{"formula": "La2Pd4InAl", "sg": "P-3m1", "case": "Sn_In, 1 out of 4", "xc": "HSE", "mean density of states in a window of roughly ±0.4 eV centred on E_F [states/eV per atom]": 0.409}
{"formula": "CuAg3", "sg": "P6_3/mmc", "xc": "SevenNet-0 (machine-learned potential)", "E_form [eV per atom]": 0.07}
{"formula": "TaMoS3Te", "sg": "Imm2", "case": "neutral Mo_Te, 24-atom host supercell, chemical potentials taken from the elemental phases", "xc": "optB88-vdW", "remark": "doubtful: it includes the strain energy of another functional's geometry", "defect formation enthalpy ΔH_f [eV]": 2.21}
{"formula": "Mg2Sc3Pd4", "sg": "P-3m1", "xc": "WC", "calculated energy gap [eV]": 0.00}
{"formula": "V2Mo2S4Te3Se", "sg": "Pm", "xc": "PBEsol+DMFT", "calculated energy gap [eV]": 0.00}
{"formula": "(10-11) Zr3O2 surface", "sg": "R-3c", "case": "thickness t = 13.8 Å", "xc": "r²SCAN+D3(BJ)", "mean density of states in a window of roughly ±0.2 eV centred on E_F [states/eV per atom]": 0.439}
{"formula": "In3Al2As4Sb", "sg": "C2", "case": "Mg_Al (next to 4 As), 1 out of 6", "xc": "HSE", "remark": "doubtful: it includes the strain energy of another functional's geometry", "substitutional energy [eV]": 0.54}
{"formula": "Pt3TeSe3S2", "sg": "Cm", "xc": "LAK", "remark": "doubtful: it includes the strain energy of another functional's geometry", "E_form [eV per atom]": -0.40}
{"formula": "CuGeAsSe", "sg": "R3m", "case": "neutral Se_i, 28-atom host supercell, chemical potentials taken from the elemental phases", "xc": "r²SCAN", "defect formation enthalpy ΔH_f [eV]": 2.26}
{"formula": "(010) FePd2Ni6 surface", "sg": "C2/m", "case": "thickness t = 5.3 Å", "xc": "HSE", "remark": "doubtful: it includes the strain energy of another functional's geometry", "surface energy γ [J/m^2]": 1.58}
{"formula": "Ta3Nb5P8", "sg": "Amm2", "case": "neutral V_P (site 3 of 6), periodic cell with 32 atoms", "xc": "r²SCAN", "average outward displacement of the defect's nearest neighbors [Å]": 0.022, "largest displacement magnitude among host-lattice atoms [Å]": 0.058}
{"formula": "Ru2NiCu", "sg": "P4/mmm", "case": "Li substituting for Cu, 1 in 9", "xc": "MS-B86bl", "mean density of states in a window of roughly ±0.4 eV centred on E_F [states/eV per atom]": 1.134}
{"formula": "Mg3Zr", "sg": "P4/mmm", "xc": "MN12-SX", "mean density of states in a window of roughly ±0.4 eV centred on E_F [states/eV per atom]": 0.530}
{"formula": "In3Ga3P2SbAs3", "sg": "P1", "xc": "GW (G₀W₀@r²SCAN)", "calculated energy gap [eV]": 0.79}
{"formula": "(100) Li2RaGeSe4 surface", "sg": "I-42m", "case": "thickness t = 7.0 Å", "xc": "HSE", "⟨d_NN⟩ [Å]": 2.524, "slab thickness between the outermost nuclei [Å]": 6.402, "minimum nearest-neighbour distance [Å]": 2.331}
{"formula": "Sn2Ge13Si", "sg": "Cm", "case": "neutral V_Ge (site 11 of 13), 32-atom host supercell, chemical potentials taken from the elemental phases", "xc": "AM05", "remark": "doubtful: it includes the strain energy of another functional's geometry", "defect formation enthalpy ΔH_f [eV]": 1.47}